Task: estimate the r2SCAN meta-GGA result for MnMo$_2$B$_2$ (P4/mbm).
Answer: root-mean-square Fermi velocity 3.62 10⁵ m/s, plasma frequency along a 3.30 eV, plasma frequency along b 3.30 eV and plasma frequency along c 3.09 eV